Calculations on the reaction Zr(NMe2)4 → Zr(NMe2)3* + NMe2* (Zr(NMe2)4 = tetrakis(dimethylamido)zirconium) on clean (110) surface of molybdenum (surface cell area 1.12 nm²) with optB88-vdW//r2SCAN+rVV10 (remark: r2SCAN+rVV10 missed its lab check on barriers; a higher saddle may lie on the way; crowded by its periodic images) yield an activation energy Ea referenced to the adsorbed state of 0.45 eV. With DD-PBE0 + transition-state theory with r2SCAN prefactors, we obtain for two H trapped at one O vacancy in amorphous In–Ga–Zn–O with an In:Ga:Zn cation ratio of 2:3:1 (site mean) (remark: a learned potential made the glass; not checked against measurements) a common logarithm of the lowest-barrier rate per second for one of two metal-bound H moving to form a hydroxyl, the other H staying on metal, q = 0, 100 °C of -5.5, a common logarithm of the lowest-barrier rate per second for one of two metal-bound H moving to form a hydroxyl, the other H staying on metal, q = 0, 250 °C of -0.2 and a common logarithm of the lowest-barrier rate per second for one of two metal-bound H moving to form a hydroxyl, the other H staying on metal, q = 0, 400 °C of 2.8. Calculations on thermal ALD of Ru on Ru(0001) from Ru(C6H6)(tmm), then O2, then CH3OH (doses: 10 Pa for 2 s then 100 Pa for 10 s then 100 Pa for 10 s, with 5 s purges, tmm: trimethylenemethane) with a mean-field microkinetic model on r2SCAN+rVV10//rev-vdW-DF2 (worse than guessing on published processes) (remark: this model missed its lab check; the model has no sink for the precursor's carbon, so any that stays limits growth) yield a minimum ALD-window substrate temperature (50–400 °C scanned) of 175 °C. With ωB97M-V//ωB97X-D3(BJ), we obtain for e + SnH3Br → H + SnH2Br+ + 2e (dissociative ionization, gas phase) (remark: not checked against measurements) a minimum energy thermochemically required for the reaction at 0 K of 10.83 eV. Calculations on the gas-phase dissociative electron attachment e⁻ + OiPr → iPr + O⁻ (parent molecule: isopropoxyl radical) with B2GP-PLYP-D3(BJ)//ωB97X-D3(BJ) (remark: not checked against measurements) yield a minimum energy thermochemically required for the reaction at 0 K of 2.41 eV. Calculations on the nitrogen-on-oxygen substitutional defect in InGaZnO4 (amorphous) (O site originally coordinated by Ga (1.89 Å), two Zn (2.07 and 2.15 Å) and In (2.13 Å)) with r²SCAN (remark: a learned potential made the glass; not checked against measurements, and a related check on crystals missed; one site in one model) yield an ε(+1/-1) − Ev of 0.90 eV. With r²SCAN, we obtain for an O atom (bonded to 1 In, 1 Ga and 1 Zn; to 1 In, 1 Ga and 2 Zn without the defect; 1.74 Å from the defect) at an O vacancy (charge +2; the missing O was bonded to 1 In, 1 Ga and 1 Zn; nearest metals Ga at 1.9 Å, In at 2.1 Å, Zn at 2.3 Å, Zn at 3.2 Å and Zn at 3.3 Å) in a-InGaZnO (In:Ga:Zn = 1:1:4) (remark: not checked against measurements; a learned potential made the glass; includes a lasting rearrangement of the glass; without the cell's charged background, about 0.2 eV higher per unit of positive charge; with the core hole its sign may differ) an initial-state contribution to the O 1s binding energy shift from the average over O atoms in the defect-free film of 0.22 eV and an initial-state O 1s core-level binding energy shift relative to the same atom in the defect-free structure of 0.18 eV. With CCSD(T)//ωB97X-D3(BJ), we obtain for the SiI3⁻ + I dissociation channel of electron attachment to an isolated SiI4 molecule (remark: not checked against measurements) a minimum energy thermochemically required for the reaction at 0 K of -0.52 eV. With CCSD(T)//ωB97X-D3(BJ), we obtain for the gas-phase dissociative ionization e⁻ + ZrCl(NH2)2 → Zr(NH2)2 + Cl⁺ + 2 e⁻ (remark: not checked against measurements; a ground state's spin is unsure) a minimum energy thermochemically required for the reaction at 0 K of 18.37 eV. With LAK on r2SCAN geometries, we obtain for an O atom (bonded to 3 In and 1 Zn; to 3 In without the defect; 3.26 Å from the defect) at interstitial H (charge +1; as a hydroxyl; nearest metals In at 2.4 Å, In at 2.6 Å, Ga at 2.7 Å, In at 3.1 Å and In at 3.3 Å) in amorphous In-Ga-Zn oxide (In:Ga:Zn = 2:2:1) (remark: such values missed their lab check; a learned potential made the glass; includes a lasting rearrangement of the glass) a C_Q(¹⁷O) of -2.48 MHz. Calculations on the etch step Cl2(g) → Cl (held as an anion, near the surface but with no covalent bond to it) + Cl (on the site's own Si and its neighbour Ge), with the surface's Si-Ge parted (the first reaction of Cl2 near the Si-Ge back bond of (*Ge)(*GeCl)(*Si)SiCl) on Si0.5Ge0.5(100)-(2×1), with one Cl on each dimer atom (1.22 nm² cell) with r2SCAN+rVV10 (remark: this method missed its lab check on barriers; another bond may react more easily; one random arrangement of the alloy) yield an activation energy Ea, referenced to the adsorbed state of 0.53 eV, a transition-state energy relative to the separated reactants of 0.33 eV, an activation barrier in the reverse direction of 0.62 eV and an effective activation energy Ea,eff (largest uphill climb from any state to a later one) of 0.53 eV. Calculations on iron replacing aluminum in corundum (aluminum oxide) (charge -2, spin 3/2, about C3 symmetry, nucleus: O with 3 Al at 1.77 to 1.87 Å and 1 Fe at 2.02 Å, 2.02 Å from the atom with the most spin, mean of 3 alike) with PBEsol on HSE06 geometries yield an isotropic hyperfine interaction with the oxygen-17 nucleus of -6.72 MHz, an A_dip(¹⁷O) (A∥ = A_iso + 2A_dip) of -1.71 MHz, a CQ(¹⁷O) of 1.83 MHz and a spin density integrated over the atom's Voronoi cell of 0.034 electrons. Calculations on a Ga atom (bonded to 4 O; 3.25 Å from the defect) at interstitial H (charge +1; as a hydroxyl; nearest metals In at 2.5 Å, In at 2.6 Å, Zn at 2.8 Å, In at 3.1 Å and Ga at 3.3 Å) in a-InGaZnO (In:Ga:Zn = 10:1:1) with LAK on r2SCAN geometries (remark: such values missed their lab check; a learned potential made the glass) yield a ⁷¹Ga quadrupole coupling constant (C_Q) of 14.9 MHz. With ωB97M-V/C-PCM//B3LYP-D4, we obtain for the aqueous cleavage of the Ga-N bond of [Ga(OH)3-NH2]⁻ (a cluster model of GaN in an alkali) by H3PO4 (3 further explicit waters, etchant at 1 mol/L, a path on which the metal first binds the new group) (remark: this method missed its lab check; the change with temperature is unreliable; the metal has fewer neighbors than in many solids, so may react far more easily than its film; the metal may hold too few waters; ωB97M-V's barriers on metals are below measured ones) a log10 of the pseudo-first-order Eyring rate constant per bond in s⁻¹ at 80 °C and 1 mol/L etchant of 9.6 and a log10 of the pseudo-first-order Eyring rate constant per bond in s⁻¹ at 160 °C and 1 mol/L etchant of 10.2. Calculations on the 1:1 reaction of aqueous [SiO2(OH)2]²⁻ with dissolved C3H4O4 yielding [Si(C3H2O4)(OH)4]²⁻ (ligand, in any protonation state: malonate) with r2SCAN-D4/SMD//B3LYP-D4 with no outer waters (remark: not checked against measurements, and ωB97M-V/SMD's mean absolute error on binding constants is 8.1 log units) yield a base-10 logarithm of the equilibrium constant at 25 °C of 22.1. With r2SCAN+rVV10//rev-vdW-DF2, we obtain for SiN* dissociation to N* + Si* over Si-terminated CoSi2(111) (remark: the same calculation in rev-vdW-DF2 missed its lab check; the surface itself rearranges) an energy barrier for the surface reaction from the adsorbed initial state of 1.51 eV. With r²SCAN, we obtain for a Zn atom (bonded to 4 O; 2.62 Å from the defect) at interstitial H (charge -1; as H on metal; nearest metals Zn at 1.7 Å, Zn at 1.7 Å, Zn at 2.6 Å, Ga at 2.6 Å and Zn at 3.4 Å) in amorphous Ga-Zn oxide (Ga:Zn = 1:2) (remark: such values missed their lab check; a learned potential made the glass; usually not the lowest form at this charge) a ⁶⁷Zn NMR quadrupolar coupling parameter C_Q of -32.8 MHz and an asymmetry parameter η of the electric field gradient tensor of 0.72. Calculations on cobalt diffusion by exchange with a vacancy in AlTi2N (P63/mmc, no. 194) (substituting for Al, as a complex with a vacant Al site) with RPBE on r2SCAN geometries yield a m_Co at the TS of 0.98 μB. With rev-vdW-DF2, we obtain for adsorbed AlCl4 on Al-terminated θ-CuAl2(001) (remark: some starts fell apart, so it may be short-lived) a work-function difference between the surface with and without the adsorbate, one adsorbate per 1.46 nm² of 0.85 eV and a maximum harmonic vibrational wavenumber of the adsorbate of 508 cm⁻¹. Calculations on the reaction O-H* + Hf(NMe2)4 → O-Hf(NMe2)3* + HNMe2 (Hf(NMe2)4 = tetrakis(dimethylamido)hafnium) at a full inhibitor layer of 1,2,4-triazole (bound by triazole + OH* → C2H2N3* + H2O; 4.2 per nm²), less one molecule per cell, on amorphous HfO2 with 6.7 OH per nm² (1.19 nm² cell, gas at 10 Pa) with transition-state theory on rev-vdW-DF2//r2SCAN+rVV10 (remark: not checked against measurements; from a constrained structure, not a true saddle; one patch of a glass that a learned potential made; the top may be a constrained point on the way into the layer; with estimated vibrations) yield a log10(net TOF / s⁻¹) at 150 °C, without competing reactions of -5.1, a log10(net TOF / s⁻¹) at 250 °C, without competing reactions of -5.6 and a log10(net TOF / s⁻¹) at 350 °C, without competing reactions of -5.9. Calculations on HF-induced splitting of Si(OSiH3)F2-OSiH3 (SiO2 model cluster) at its Si–O bond under aqueous conditions (no further explicit waters, etchant at 1 mol/L, associative path) with LC-ωPBE-D3(BJ)/SMD//B3LYP-D4 (remark: this method missed its lab check) yield a ΔG‡(25 °C, largest rise from reactants or any earlier minimum) of 109.6 kJ/mol and a log10 of the pseudo-first-order Eyring rate constant per bond in s⁻¹ at 25 °C and 1 mol/L etchant of -6.4. With DFT-LDA, we obtain for zinc blende AlN with Zn on 2.08% of the cation sites and O on 2.08% of the anion sites (stress-free, one quasi-random Al47ZnN47O cell) (remark: not checked against measurements) a ΔE relative to wurtzite of 43.3 meV per formula unit. With r²SCAN, we obtain for an extra H atom in amorphous Pd78Cu6Si16 (in one cell, at the highest saddle of the easiest endless path, with nearby atoms Cu 1.67, Pd 1.70, Pd 1.76 Å away) (remark: a learned potential made the glass) an imaginary vibrational frequency of H in the fixed host (lowest of three modes) of 245 cm⁻¹, a rigid-host ν_vib(H) for the middle of the three modes of 1052 cm⁻¹ and a vibration frequency of the stiffest of the three hydrogen modes in a static host of 1436 cm⁻¹. With r²SCAN, we obtain for one impact of a neutral 25 eV He atom on pristine tungsten (100) surface (incident along the normal, on a line that passes 0.77 Å from W at the top and 1.23 Å from W 1.5 Å below the top, slab at 0 K, at the moment of the greatest force on the projectile) (remark: not checked against measurements; one trajectory, not a mean) a potential energy referenced to the undisturbed surface and a distant projectile of 22.54 eV. With B2GP-PLYP-D3(BJ)//ωB97X-D3(BJ), we obtain for the I⁻ + TiI⁺ ion-pair channel of gas-phase TiI2 under electron impact (remark: not checked against measurements) a minimum energy thermochemically required for the reaction at 0 K of 7.55 eV. With rev-vdW-DF2, we obtain for the reaction MoO2Cl2* + Si* → MoO2Cl* + SiCl* on Si-terminated hexagonal MoSi2(10-11) a breaking Mo-Cl bond distance at the TS of 2.63 Å, a dTS(Cl-Si), forming bond of 2.50 Å, a rigid-slab imaginary frequency at the first-order saddle point, given as a positive number of 67 cm⁻¹, a q_ads(TS), net Bader charge of -2.02 e and a zero-point energy correction to the forward activation energy of -0.02 eV. Calculations on the etch step (*Si)(*SiH)2Si(OH) + H2O(g) + H2O(g) → (*Si)(*SiH)Si(OH)2 + *SiH2 + H2O(g) (H2O breaking the Si-Si chain bond, with a second H2O as the proton's relay) on Si(110):H (1 H per top Si) (cell area 1.25 nm²) with transition-state theory on rev-vdW-DF2//r2SCAN+rVV10 (remark: r2SCAN+rVV10 missed its lab check on barriers; a lower path may exist) yield a base-10 logarithm of the first-order rate constant in s⁻¹ for reaction of the adsorbed reactant at 25 °C of -24.8, a base-10 logarithm of the first-order rate constant in s⁻¹ for reaction of the adsorbed reactant at 250 °C of -9.5 and a base-10 logarithm of the first-order rate constant in s⁻¹ for reaction of the adsorbed reactant at 600 °C of -1.4. With CCSD(T)//ωB97X-D3(BJ), we obtain for gaseous FeMe2 (name: dimethyliron) (remark: not checked against measurements; spin-contaminated) an ionization energy (adiabatic) of 7.93 eV, an electron affinity (vertical) of 0.84 eV, an electron affinity (adiabatic) of 0.90 eV and a vertical photodetachment energy of the anion of 0.85 eV. With HSE06-D3//r2SCAN+rVV10, we obtain for NO on hydroxylated α-cristobalite SiO2(101) with 4.9 Q3 silanols per nm² (associative (non-dissociative) adsorption at 0.61 nm⁻²) (remark: the same calculation in r2SCAN+rVV10 missed its lab check) a ΔE_ads (negative means binding) of -0.19 eV. With HSE06 ΔSCF, we obtain for an N atom (bonded to 3 Si at 1.68 to 1.87 Å; 0.0 Å from the defect's centre; 0.7 Å into the Si from the interface) at an N dangling bond (backed by two Si) (charge +1; 0.7 Å into the Si from the interface) in a stack of Si3N4/Si(001) interface (remark: atoms' shifts narrowly missed their lab check; one small model of the interface; includes this model's interface dipole) a N 1s chemical shift from the average binding energy in the bulk-like region of the amorphous Si3N4 in the absence of the defect of 0.52 eV. Calculations on the reaction Sc* + 3 F* + 3 CH4(g) → Sc vacancy + Sc(CH3)3(g) + 3 HF(g) at a top Sc atom (originally bonded to 5 F) on 5-fold site on the ScF3(100) surface (1.62 nm² supercell) with ωB97M-V//r2SCAN+rVV10 (remark: r2SCAN+rVV10 missed its lab check on which materials etch; the vacancy's form may be peculiar to r2SCAN+rVV10) yield an overall reaction energy, normalised to the number of atoms removed of 13.38 eV. Calculations on Ta(N(CH3)2)5(NH3) adsorbed on N-terminated ε-TaN(10-11) with rev-vdW-DF2 (remark: some starts fell apart, so it may be short-lived) yield a d(Ta_ads–N_surf), shortest of 2.34 Å, a nearest-neighbor distance from adsorbate Ta to surface Ta of 3.41 Å, a d(N_ads–Ta_surf), shortest of 2.20 Å, a d(C_ads–Ta_surf), shortest of 2.61 Å, a d(H_ads–Ta_surf), shortest of 2.05 Å and a max. Ta-N bond length (adsorbate) of 2.43 Å.